Crystal, System, Theory, Remark, Result
gaseous SiH(OH)3, name: trihydroxysilane, G0W0@ωB97X-D3(BJ)//ωB97X-D3(BJ), -, "IE of occupied level 1, numbered from the top with degenerate levels merged 12.2 eV; IE of occupied level 2, numbered from the top with degenerate levels merged 12.3 eV; IE of occupied level 3, numbered from the top with degenerate levels merged 12.9 eV; IE of occupied level 4, numbered from the top with degenerate levels merged 13.4 eV; IE of occupied level 5, numbered from the top with degenerate levels merged 13.8 eV; IE of occupied level 6, numbered from the top with degenerate levels merged 14.5 eV"
gaseous PbF4, name: lead tetrafluoride, G0W0@ωB97X-D3(BJ)//ωB97X-D3(BJ), -, "IE of occupied level 1, numbered from the top with degenerate levels merged 15.5 eV"
gaseous Al(iPr)Cl2, name: dichloro(isopropyl)aluminium, G0W0@ωB97X-D3(BJ)//ωB97X-D3(BJ), -, "IE of occupied level 1, numbered from the top with degenerate levels merged 10.3 eV"
gaseous IrOF3, name: trifluorooxoiridium, G0W0@ωB97X-D3(BJ)//ωB97X-D3(BJ), not checked against measurements, "IE of occupied level 1, numbered from the top with degenerate levels merged 11.7 eV; IE of occupied level 2, numbered from the top with degenerate levels merged 12.1 eV; IE of occupied level 3, numbered from the top with degenerate levels merged 14.4 eV; IE of occupied level 4, numbered from the top with degenerate levels merged 15.0 eV; IE of occupied level 5, numbered from the top with degenerate levels merged 15.6 eV; IE of occupied level 6, numbered from the top with degenerate levels merged 15.8 eV"
gaseous B(vinyl), name: vinylboron, G0W0@ωB97X-D3(BJ)//ωB97X-D3(BJ), -, "IE of occupied level 1, numbered from the top with degenerate levels merged 8.8 eV; IE of occupied level 2, numbered from the top with degenerate levels merged 11.7 eV; IE of occupied level 3, numbered from the top with degenerate levels merged 14.1 eV; IE of occupied level 4, numbered from the top with degenerate levels merged 15.6 eV; IE of occupied level 5, numbered from the top with degenerate levels merged 17.5 eV"
gaseous Al(nPr)Cl, name: chloro(propyl)aluminium, G0W0@ωB97X-D3(BJ)//ωB97X-D3(BJ), not checked against measurements, "IE of occupied level 1, numbered from the top with degenerate levels merged 7.9 eV; IE of occupied level 2, numbered from the top with degenerate levels merged 10.4 eV; IE of occupied level 3, numbered from the top with degenerate levels merged 11.1 eV; IE of occupied level 4, numbered from the top with degenerate levels merged 11.8 eV; IE of occupied level 5, numbered from the top with degenerate levels merged 12.4 eV; IE of occupied level 6, numbered from the top with degenerate levels merged 12.4 eV"
gaseous Ta(NMe2)5, name: pentakis(dimethylamido)tantalum (PDMAT), G0W0@ωB97X-D3(BJ)//ωB97X-D3(BJ), not checked against measurements, "IE of occupied level 1, numbered from the top with degenerate levels merged 7.4 eV; IE of occupied level 2, numbered from the top with degenerate levels merged 8.2 eV; IE of occupied level 3, numbered from the top with degenerate levels merged 8.5 eV; IE of occupied level 4, numbered from the top with degenerate levels merged 10.2 eV; IE of occupied level 5, numbered from the top with degenerate levels merged 10.7 eV; IE of occupied level 6, numbered from the top with degenerate levels merged 11.6 eV"
gaseous Hf(NH2)(NMe2)2, name: amidobis(dimethylamido)hafnium, G0W0@ωB97X-D3(BJ)//ωB97X-D3(BJ), not checked against measurements, "IE of occupied level 1, numbered from the top with degenerate levels merged 5.6 eV; IE of occupied level 2, numbered from the top with degenerate levels merged 8.2 eV; IE of occupied level 3, numbered from the top with degenerate levels merged 8.5 eV; IE of occupied level 4, numbered from the top with degenerate levels merged 9.4 eV; IE of occupied level 5, numbered from the top with degenerate levels merged 11.0 eV; IE of occupied level 6, numbered from the top with degenerate levels merged 11.2 eV"
gaseous SiHMe(OEt)2, name: diethoxy(methyl)silane (DEMS), G0W0@ωB97X-D3(BJ)//ωB97X-D3(BJ), -, "IE of occupied level 1, numbered from the top with degenerate levels merged 10.6 eV; IE of occupied level 2, numbered from the top with degenerate levels merged 10.8 eV; IE of occupied level 3, numbered from the top with degenerate levels merged 11.9 eV; IE of occupied level 4, numbered from the top with degenerate levels merged 12.1 eV; IE of occupied level 5, numbered from the top with degenerate levels merged 13.0 eV; IE of occupied level 6, numbered from the top with degenerate levels merged 13.6 eV"
gaseous Bi(OH), name: hydroxobismuth, G0W0@ωB97X-D3(BJ)//ωB97X-D3(BJ), not checked against measurements, "IE of occupied level 1, numbered from the top with degenerate levels merged 8.0 eV; IE of occupied level 2, numbered from the top with degenerate levels merged 8.3 eV; IE of occupied level 3, numbered from the top with degenerate levels merged 11.1 eV; IE of occupied level 4, numbered from the top with degenerate levels merged 11.3 eV; IE of occupied level 5, numbered from the top with degenerate levels merged 11.8 eV; IE of occupied level 6, numbered from the top with degenerate levels merged 14.7 eV"
gaseous SnMe3(NCO), name: (isocyanato)trimethyltin, G0W0@ωB97X-D3(BJ)//ωB97X-D3(BJ), -, "IE of occupied level 1, numbered from the top with degenerate levels merged 10.2 eV"
gaseous CH2F, name: fluoromethyl radical, G0W0@ωB97X-D3(BJ)//ωB97X-D3(BJ), not checked against measurements, "IE of occupied level 1, numbered from the top with degenerate levels merged 9.5 eV; IE of occupied level 2, numbered from the top with degenerate levels merged 14.2 eV; IE of occupied level 3, numbered from the top with degenerate levels merged 16.1 eV; IE of occupied level 4, numbered from the top with degenerate levels merged 17.1 eV; IE of occupied level 5, numbered from the top with degenerate levels merged 17.8 eV; IE of occupied level 6, numbered from the top with degenerate levels merged 18.2 eV"